Formula; Symmetry; Case; Functional; Remark; Result; measured
monoclinic ordered Cs2Na0.5Li0.5BP2; Cm, no. 8; -; v2-sregTM; doubtful; mean electron mass 0.57 m_e; -
monoclinic C6H11Cl3O2; P21/c, no. 14; at 4 GPa; r2SCAN+D3(BJ); -; calculated band gap 5.67 eV; -
Mg2La3LuO8; Amm2; -; r2SCAN; -; energy of formation -3.46 eV/atom; -
monoclinic C7H8N4Te; P21, no. 4; -; HISS; -; calculated band gap 2.69 eV; -
monoclinic Hg1 N2; C2/m, no. 12; -; PBEsol; -; energy of formation 0.11 eV/atom; -
rhombohedral Cd1 La1 O1 P1; R-3m, no. 166; -; SevenNet-0 (machine-learned potential); without LO-TO splitting; top optical phonon 409 cm-1; -
HfFe5; F-43m; -1% biaxial strain in the (001) plane; HSE06; -; net moment 2.03 μB/atom; -
monoclinic ordered Mg0.25Cd0.75Se; C2/m, no. 12; +1% [100] uniaxial strain; HSE06; -; "lattice constant a 13.35 Å; lattice constant b 3.973 Å; lattice constant c 6.886 Å; density 6.257 g/cm³; mean distance to the nearest neighbour 2.795 Å; shortest distance from Cd to its first shell of neighbours 2.816 Å"; -
trigonal Cd5 Pb1 S3 Se3; P3m1, no. 156; constrained to the Cd5HgS3Se3 lattice; r2SCAN; -; mean electron mass 0.24 m_e; -
monoclinic Ge5 Si7; Cm, no. 8; -; PET-OMAD-S (machine-learned potential); -; bulk modulus 92 GPa; -
Fe6ZnGe; P4/mmm; -; PBEsol; -; volume 11.6 Å³/atom; -
tetragonal Al5 Ni2 Ta1; I4/mmm, no. 139; at 6 GPa; PET-OMAD-S (machine-learned potential); -; "elastic constant C44 118.8 GPa; Poisson's ratio (Hill average) 0.296; longitudinal speed of sound in a polycrystal 6.264 km/s; transverse speed of sound in a polycrystal 3.374 km/s; elastic Debye temperature 475.2 K"; -
wurtzite HgTe; P63mc; -; HSE06; doubtful: it includes the strain energy of another functional's geometry; energy of formation -0.27 eV/atom; HgTe (cubic, F-43m): formation enthalpy -32.2 kJ/mol (298 K)
tetragonal Ca2 Nb1 O4; I4/mmm, no. 139; -; MACE-MPA-0 (machine-learned potential); -; lowest optical phonon at the zone centre (negative if imaginary) -102.3 cm⁻¹; -
TiSnSe4; Imm2; -; HSE06; -; calculated band gap 0.74 eV; -
PuIr2Si2; P4/nmm; +1.5% uniaxial strain along [110]; r2SCAN; not the ground state; volume 16.9 Å³/atom; -
cubic Br6 Rb2 Se1; Fm-3m, no. 225; constrained to the Rb2SeCl6 lattice; HSE06; -; mean electron mass 0.30 m_e; -
PtCo2Ni9; P4/mmm; at 4 GPa; MS-B86bl; -; net moment 0.85 μB/atom; -
HgGa2Te2Se2; P1; -; SevenNet-l3i5 (machine-learned potential); -; bulk modulus 27 GPa; -
Ta2Ge; I4/mmm; -; r2SCAN; -; "density 14.16 g/cm³; mean distance to the nearest neighbour 2.815 Å; lattice constant a 3.424 Å; lattice constant c 8.695 Å; mean distance from the Ge site to its 10 nearest neighbours 2.834 Å"; -
rhombohedral Mo2 Ni1 Ti1; R-3m, no. 166; -; r2SCAN; -; "density of states within about 0.2 eV of the Fermi level 1.244 states/eV per atom; mean Fermi velocity 2.669 10⁵ m/s"; -
hexagonal C1 Si1 Zr2; P63/mmc, no. 194; constrained to the Nb2SiC lattice; r2SCAN; -; density of states within about 0.2 eV of the Fermi level 0.372 states/eV per atom; -
rhombohedral Au1 Ba4 Li3 Pd4 Zn4; R3m, no. 160; -; r2SCAN; -; energy of formation -0.47 eV/atom; -
tetragonal Ag2 Au1 Sn1; P4/mmm, no. 123; -; MACE-MPA-0 (machine-learned potential); -; "shear modulus (Hill average) 11.62 GPa; Young's modulus (Hill average) 33.12 GPa; elastic constant C11 87.68 GPa; elastic constant C12 71.31 GPa; elastic constant C13 63.46 GPa; elastic constant C33 90.16 GPa"; -